Simulation summary

When orthorhombic Ag2Cr3TaS8 (Pmna, #53) is calculated with r2SCAN shifted to the HSE06 gap, the n∞ is 3.28, the high-frequency dielectric constant is 10.8, the n(589 nm) is 3.43, the optical birefringence (λ → ∞) is 0.069, the double refraction for 589 nm light is 0.084 and the direct absorption onset at α = 1 μm⁻¹ is 1.07 eV.